trigonal In5AlP5Sb (space group P3m1), P_In^{0} defect (site 1 of 5), calculated in a cell of 48 atoms; mBEEF; theoretical occupied-unoccupied gap 0.000 eV
monoclinic InGa4NAs4 (space group Cm), Va_Ga^{0} defect (site 3 of 4), calculated in a cell of 30 atoms; DFT-HSE06 (remark: doubtful: the moment doesn't fit the electron count, so bands are partly filled on this k-mesh); theoretical occupied-unoccupied gap 0.000 eV; total magnetic moment per cell 1.5 μB; max. atomic spin moment ms 0.138 μB
monoclinic CaSeO3 (space group P21/c), In_Se defect, 1 in every 8 substituted; HISS; theoretical occupied-unoccupied gap 3.076 eV; total magnetic moment per cell 1 μB; max. atomic spin moment ms 0.434 μB
SrBe2P2 (space group I4/mmm), neutral P-on-Be antisite, 25-atom cell; DFT-PBEsol; theoretical occupied-unoccupied gap 0.000 eV
monoclinic Pb2CoWO6 (lead cobalt tungsten oxide) (space group C2/m), Cr_Co defect, 1 in every 4 substituted; r²SCAN+rVV10 (remark: not the ground state); theoretical occupied-unoccupied gap 0.000 eV
tetragonal AgCuHgSnTe4 (space group I-4), Mg_Cu defect, 1 in every 5 substituted; SG4; theoretical occupied-unoccupied gap 0.000 eV
tetragonal ordered Ga0.5Al0.5Sb (space group I-42d), Ti_Al defect, 1 in every 10 substituted; DFT-PBEsol; theoretical occupied-unoccupied gap 0.000 eV
Mg3HgS4 (space group Pmn21), P substituting for S (site 1 of 3), 1 in 16; r²SCAN0; theoretical occupied-unoccupied gap 2.429 eV; total magnetic moment per cell 1 μB; max. atomic spin moment ms 0.468 μB